Formula	Symmetry	System	Theory	Remark	Result
GaN(10-10) with each surface Ga terminated by one F and each surface N by one H	-	etch step *GaF + HCl(g) → *GaF-Cl + H (on 1 N) (HCl splitting its H-Cl bond), 0.99 nm² slab model	r2SCAN+rVV10	-	vibrational zero-point correction to ΔE‡ with respect to the pre-reaction adsorption complex -0.05 eV; vibrational zero-point correction to the saddle-point energy relative to the infinitely separated reactants -0.01 eV; zero-point energy term in the adsorption energy of the pre-reaction complex 0.04 eV; change in zero-point energy from the separated reactants to the product 0.15 eV
clean β-Ga2O3(010) slab	-	ordered monolayer of the carboxylic acid C19H38O2 (R-COOH → RCOO* + H*, R = octadecyl, H* on a surface anion), coverage 1.46 molecules nm⁻², 1 per surface cell	optB88-vdW on rev-vdW-DF2 geometries	not checked against measurements; the uncoated surface has a lower, rebuilt form	monolayer formation energy per molecule from the uncoated substrate and the vapor (negative values favorable) -5.10 eV
Ga-Zn-O in the amorphous phase (Ga:Zn at. ratio 1:2)	-	Zn atom (neighbours O at 1.90, 1.90, 1.98 and 2.28 Å; nearest metal Ga at 2.92 Å; 2.72 Å from the defect) at interstitial H (charge +1; as a hydroxyl; nearest metals Ga at 2.4 Å, Zn at 2.5 Å, Zn at 2.5 Å, Zn at 2.7 Å and Zn at 2.7 Å)	HSE06 on r2SCAN geometries	such values missed their lab check; a learned potential made the glass; includes a lasting rearrangement of the glass	⁶⁷Zn C_Q 39.8 MHz; electric-field-gradient (EFG) asymmetry η 0.53
overall reaction W(C6H6)2(g) + 6O2(g) = W(s) + C6H6(g) + 6CO2(g) + 3H2(g)	-	-	r2SCAN+rVV10//rev-vdW-DF2	this method missed its lab check, putting depositions too far uphill	electronic contribution to the reaction energy -25.71 eV; reaction Gibbs energy at 200 °C with all gaseous species at partial pressures of 1 bar -27.74 eV; reaction Gibbs energy at 300 °C with all gaseous species at partial pressures of 1 bar -28.10 eV; reaction Gibbs energy at 400 °C with all gaseous species at partial pressures of 1 bar -28.47 eV
m-HfO2	-	Ta atom occupying a Hf lattice site adjacent to a H interstitial (Ta_{Hf}–H_{i}), charge -1, spin 1/2, about C1 symmetry, nucleus: Ta with 1 H at 1.79 Å and 7 O at 2.07 to 2.31 Å, part of the defect and with the most spin	HSE06	-	Voronoi atomic spin population ρ 0.708 electrons; s-projected spin magnetization within the atom's PAW sphere 0.078 electrons; atomic p spin population ρp (PAW sphere) 0.001 electrons; d-projected spin magnetization within the atom's PAW sphere 0.706 electrons; f component of the site's PAW-sphere spin magnetisation 0.001 electrons
gaseous TeO2Br	-	name: bromodioxotellurium	binary-encounter-Bethe (BEB) theory on G0W0 levels//ωB97X-D3(BJ)	not checked against measurements	ionization rate constant Kiz for Maxwellian electrons at Te = 2 eV 2e-16 m³/s; ionization rate constant Kiz for Maxwellian electrons at Te = 3 eV 2e-15 m³/s; ionization rate constant Kiz for Maxwellian electrons at Te = 5 eV 1.4e-14 m³/s; ionization rate constant Kiz for Maxwellian electrons at Te = 10 eV 7.6e-14 m³/s
Ga-Zn-O in the amorphous phase (Ga:Zn at. ratio 5:1)	-	Ga atom (bonded to 5 O; 3.48 Å from the defect) at an O vacancy holding one H (charge +1; as H on metal; the missing O was bonded to 2 Ga and 1 Zn; nearest metals Ga at 2.0 Å, Ga at 2.0 Å, Zn at 2.6 Å, Ga at 3.1 Å and Ga at 3.3 Å)	r2SCAN	not checked against measurements; a learned potential made the glass; without the cell's charged background, about 0.2 eV higher per unit of positive charge; with the core hole its sign may differ	initial-state chemical shift of the Ga 1s binding energy from its mean in the defect-free film 0.15 eV; Ga 1s binding energy shift in the initial-state approximation, relative to the same atom without the defect -0.02 eV
shorted capacitor of wurtzite Al0.67Sc0.33N (0001) on Pt(111) and under Ti(0001)	-	8 cation planes thick, ordered alloy with zigzag chains of the rarer cation, fcc Pt and hcp Ti strained to fit the film, single domain, polarized away from the top interface	TASK on r2SCAN+rVV10 geometries	the same calculation in HSE06 missed its lab check; an electrode reconstructed; an interface reacted	electron barrier height for polarization directed away from the interface 1.40 eV; Schottky barrier for electrons ΦBn (P toward the contact) 2.77 eV; Φp (P pointing away from the interface) 2.73 eV; Φp (P pointing toward the interface) 1.36 eV
bare (110) surface of NiAl	-	ordered monolayer of the thiol C11H22S (R-SH → RS* + ½ H2, R = undec-10-enyl), coverage 3.46 molecules nm⁻², 2 per surface cell	rev-vdW-DF2	-	number of gauche defects in the tails 0 per cell; average number of bonds to the surface 2 per molecule; mean bond length between adsorbate S and surface Ni 2.29 Å; mean bond length between adsorbate S and surface Al 2.37 Å
TS3 (aq.) of Si-N bond hydrolysis in cluster SiF3-NHCH3 modelling SiCN by neutral water	-	3 further explicit waters, in pure water, associative path; at this point: 2 H transfers	ωB97M-V/SMD//B3LYP-D4	-	Wiberg index of the scissile Si–N bond to the leaving group 0.69; IAO atomic charge at the Si centre 1.96 e; partial charge on the leaving nitrogen from intrinsic atomic orbital analysis -0.84 e
a-SiO2 terminated by OH at an areal density of 4.1 nm⁻²	-	band of the bend of OH bonded to Si (mixed with the motion of the slab's own bonds; the higher in wavenumber of 2 such; one mode per cell) at the reacting site before the step O-H* + SiHCl3 → O-SiHCl2* + HCl, A_cell = 1.5 nm²	r2SCAN+rVV10	one small patch, and a learned potential made the glass; less sure, as it couples to atoms that were held	share of the assigned vibration in the band 66 %
dissociation of adsorbed N2H4 into adsorbed NH2NH and H on Rh(111) with 1.9 preadsorbed Cp ligands per nm²	-	lateral cell area: 1.57 nm²	RPBE//rev-vdW-DF2	not checked against measurements	reaction energy for separately adsorbed reactants and products -0.05 eV
reaction Cu(Cp)* → Cu* + (Cp)* on Al/Cu-terminated θ-CuAl2(101)	-	-	optB88-vdW//rev-vdW-DF2	the same calculation in rev-vdW-DF2 missed its lab check; the saddle has no imaginary mode on a rigid slab; the surface itself rearranges	intrinsic activation energy of the surface step, from the adsorbed reactant 0.19 eV
a-InGaZnO4 model prepared by cooling at 3 K/ps	-	O atom (bonded to 3 In and 1 Ga at 1.99 to 2.23 Å), quenched structure 6, no defects	LAK on r2SCAN geometries	such values missed their lab check; a learned potential made the glass	¹⁷O quadrupole coupling constant (C_Q) 2.51 MHz
the reaction AlH2Cl* → AlH2* + Cl* on Al/Cu-terminated η2-CuAl(001) (axes b < c < a)	-	-	rev-vdW-DF2	this method missed its lab check	intrinsic activation energy of the surface step, from the adsorbed reactant 0.25 eV; transition-state energy relative to the gas-phase reactant -1.85 eV
Mg substituting for Sc at the Σ5 (310)[001] symmetric tilt grain boundary in L12 Al3Sc	-	one solute atom per 1.06 nm²	PBEsol	not checked against measurements	solute binding energy at the most stable site relative to a substitutional site in bulk Al3Sc, negative if bound -1.03 eV
bare Cu(100) surface	-	reaction Ti(NMe2)4 → Ti(NMe2)3* + NMe2* (dissociative adsorption), lateral cell area of 1.01 nm²	r2SCAN+rVV10	crowded by its periodic images	TS bond length of the Ti–N bond that is cleaved 2.69 Å; lower bound on the imaginary frequency of the transition state 93 cm-1
Si3N4 on polar-face GaN	-	N atom (bonded to 2 Si at 1.63 to 1.65 Å with an angle of 117°; 2.7 Å from the defect's centre; 3.5 Å into the amorphous Si3N4 from the interface at the Ga face (0001) of GaN) at an N vacancy (charge -1; 5.1 Å into the amorphous Si3N4 from the interface at the Ga face (0001) of GaN) in a stack	r2SCAN ΔSCF on HSE06 geometries	atoms' shifts narrowly missed their lab check; one small model of the interface; includes a wider rearrangement of the stack; atoms move off their sites; a lower structure may be missing; includes this model's interface dipole	N 1s binding energy shift referenced to the average in the interior of defect-free GaN -1.97 eV
In-Ga-O in the amorphous phase (In:Ga at. ratio 1:2)	-	O atom (bonded to 3 Ga; 2.58 Å from the defect) at an O vacancy holding one H (charge -1; as H on metal; the missing O was bonded to 1 In and 2 Ga; nearest metals Ga at 1.7 Å, Ga at 1.9 Å, In at 2.2 Å, In at 3.2 Å and Ga at 3.5 Å)	LAK on r2SCAN geometries	such values missed their lab check; a learned potential made the glass; the structure isn't a minimum in HSE06; metals trap two of the electrons, and in HSE06 such forms are almost never as stable as charge +1	¹⁷O quadrupole coupling constant (C_Q) 6.39 MHz
Sc-doped rutile TiO2 with 2 Sc replacing Ti and 1 O vacancy per 8 formula units	-	film orientation: (101), in-plane lattice: clamped to RuO2, space group: P1, configuration: lowest in energy found	PBEsol	not checked against measurements; the film keeps a shear from its dopants' order	in-plane epitaxial strain applied through basal lattice constant a (positive for tension) -3.88 %; εin-plane imposed through lattice constant c (tensile strain positive) 1.66 %
hydrogenated amorphous silicon carbonitride (SiCN:H) with 21% H (modelled as Si46N32C26H28)	-	reaction Si-H + H2 → Si-H + H2 of one molecule with one Si-H bond, at one 1.47 Å bond picked for a low transition state, with the attacked Si bonded to 1 H, 2 N and 1 C, and the leaving H to 1 Si	r2SCAN on r2SCAN+rVV10 geometries	not checked against measurements; the glass is a bond-switching model; this glass's gap and easiest reactions may be those of defects	pre-reactive complex energy relative to the separated reactants (free molecule and empty glass) 0.98 eV
molybdenum thermal ALD on Mo(111), precursor Mo(C6H6)2, second reactant O2, third reactant H2	-	doses: 10 Pa for 2 s then 100 Pa for 10 s then 100 Pa for 10 s, with 5 s purges	a mean-field microkinetic model on r2SCAN+rVV10//rev-vdW-DF2 (worse than guessing on published processes)	this model missed its lab check; the model has no sink for the precursor's carbon, so any that stays limits growth; saturation is unsure, as dense layers rebuild the surface; self-limited growth	net growth per cycle (GPC) of Mo at 400 °C 1.1 atoms/nm²
gas-phase reaction NiClI + HI → NiI2 + HCl	-	-	ωB97X-D3(BJ)	-	entropy of reaction at 298 K and 1 bar -7.5 J/(mol K); ZPE correction to ΔH_rxn 2.3 kJ mol⁻¹
aqueous cleavage of the Si-Si bond of SiF3-SiH2BH3⁻ (a cluster model of boron-doped silicon) by OH⁻	-	microsolvated by 3 extra waters, 1 mol/L etchant, associative route	ωB97M-V/SMD//B3LYP-D4	this method missed its lab check; no saddle was found, so a constrained structure stands in for it; continuum solvation is poor at so high a charge	activation free energy ΔG‡ from the isolated reactants to TS1 at 25 °C (H transfer with formation of the Si-O bond) 39.3 kJ mol⁻¹
amorphous In-Ga-Zn-O (In:Ga:Zn = 1:3:6)	-	Ga atom (bonded to 4 O; 3.50 Å from the defect) at an O vacancy (charge +2; the missing O was bonded to 1 In and 3 Zn; nearest metals Zn at 2.0 Å, Zn at 2.0 Å, In at 2.4 Å, Zn at 2.5 Å and Zn at 2.9 Å)	r2SCAN	not checked against measurements; a learned potential made the glass; without the cell's charged background, about 0.2 eV higher per unit of positive charge; with the core hole its sign may differ	initial-state chemical shift of the Ga 1s binding energy from its mean in the defect-free film -0.10 eV; Ga 1s binding energy shift in the initial-state approximation, relative to the same atom without the defect 0.08 eV
Ge(111), with one Br on each top Ge atom	-	etch step (*Ge)2GeBr2 + H2O(g) → (*Ge)GeBr2(OH) + *GeH (H2O breaking the Ge-Ge back bond; once the site has reacted with 1 Br2), 1.25 nm² cell	rev-vdW-DF2//r2SCAN+rVV10	r2SCAN+rVV10 missed its lab check on barriers; a barrierless path may exist; a higher saddle may lie on the way; an adsorbed atom starts beneath the surface; includes the strain of a crowded layer; other bonds change too; the saddle covers only a later part of the step	activation barrier relative to the initial state 0.86 eV; relative energy of the transition state, with the separated reactants as zero -1.44 eV
defect complex of an oxygen vacancy and an added nitrogen atom near the a-La2O3/a-HfO2 heterointerface	-	in the amorphous HfO2, 0.5 Å away from interface 1	HSE06	one site in one model; includes a wider rearrangement of the stack; not checked against measurements	binding energy of N relative to a free N atom (positive if bound), charge state +1 before and after binding 4.44 eV
clean (100) surface of MgO	-	surface O atom (bonded to 4 Mg, and to Zr of the adsorbate; 0.4 Å above the adsorbate-free surface's top heavy atom) beside intact adsorbed Zr(NMe2)4, θ = 0.71 nm⁻²	HSE06 ΔSCF on r2SCAN+rVV10 geometries	its lab check passed, but had no case like this	O 1s binding energy (referenced to the vacuum level of the adsorbate-free surface, calibrated to one measured line) 533.90 eV; oxygen 1s core-electron binding energy shift (ΔCEBE) from the same level in the substrate 0.21 eV
Ru	#194	cleavage along a (0001) plane doped with Cu at Ru sites, Cu coverage 7.9 atoms nm⁻² or 1 per 2 primitive 1×1 cells, no net cell charge, cleavage through a 2.13 Å interlayer gap	r2SCAN	r2SCAN probably overstates the clean faces' magnetism	energy per unit area to pull the two half-crystals rigidly apart by 0.25 Å 0.390 J m-2; energy per unit area to pull the two half-crystals rigidly apart by 0.45 Å 0.980 J m-2; energy per unit area to pull the two half-crystals rigidly apart by 0.55 Å 1.306 J m-2; energy per unit area to pull the two half-crystals rigidly apart by 0.65 Å 1.633 J m-2; energy per unit area to pull the two half-crystals rigidly apart by 0.9 Å 2.397 J m-2; energy per unit area to pull the two half-crystals rigidly apart by 1.4 Å 3.533 J m-2
amorphous In-Ga oxide (In:Ga = 1:1)	-	In atom (bonded to 5 O; 2.60 Å from the defect) at interstitial H (charge +1; as a hydroxyl; nearest metals Ga at 2.5 Å, In at 2.6 Å, Ga at 2.6 Å, Ga at 2.7 Å and In at 2.8 Å)	LAK on r2SCAN geometries	such values missed their lab check, which had only other elements; a learned potential made the glass; includes a lasting rearrangement of the glass	QCC C_Q for In-115 -146 MHz
(111)-oriented BaF2 surface	-	reaction Ba* + 2 F* + Si(CH3)3(OCH3)(g) → Ba vacancy + BaF(OCH3)(g) + SiF(CH3)3(g) at a top Ba atom (originally bonded to 7 F), A = 1.48 nm² per surface cell	rev-vdW-DF2//r2SCAN+rVV10	r2SCAN+rVV10 missed its lab check on which materials etch	overall reaction energy per atom removed 5.72 eV
gas-phase protolysis Cu(dmap)2 + CH3CH(CH3)OH → Cu(CH3CH(CH3)O)(dmap) + Hdmap	-	Hdmap: 1-dimethylamino-2-propanol, dmap: 1-dimethylamino-2-propoxide	transition-state theory with Eckart tunneling on PBE0-D3(BJ)//ωB97X-D3(BJ)	the same calculation in ωB97M-V missed its lab check on rates; in ωB97M-V at 300 °C it's limited by the products' separation, so only an upper bound; overstated, as the saddle lies below the reactants	base-10 logarithm of the limiting high-pressure rate constant k∞ in cm³ molecule⁻¹ s⁻¹ at 100 °C -19.3; base-10 logarithm of the limiting high-pressure rate constant k∞ in cm³ molecule⁻¹ s⁻¹ at 200 °C -17.0; base-10 logarithm of the limiting high-pressure rate constant k∞ in cm³ molecule⁻¹ s⁻¹ at 300 °C -15.8; base-10 logarithm of the limiting high-pressure rate constant k∞ in cm³ molecule⁻¹ s⁻¹ at 400 °C -15.7